Calculated properties

Task: estimate the PBEsol on HSE06 geometries result for the Si_Al-v_Al associate in alpha-Al2O3 (charge +1, spin 3/2, about C3 symmetry, nucleus: Si with 6 O at 1.77 to 1.87 Å, part of the defect, 3.8 Å from the atom with the most spin) (remark: the ground state is unsure).
Answer: net spin on the atom (in its Voronoi cell) -0.001 electrons

Q: What does HSE06 give for P_i in InP (charge +2, spin 1/2, about C3v symmetry, nucleus: In with 4 P at 2.54 to 2.63 Å, 3.42 Å from the atom with the most spin, mean of 3 alike) (remark: this charge is never the stable one)?
A: The net spin on the atom (in its Voronoi cell) is 0.016 electrons, the net s spin on the atom (in its PAW sphere) is 0.003 electrons, the net p spin on the atom (in its PAW sphere) is 0.008 electrons and the net d spin on the atom (in its PAW sphere) is 0.004 electrons.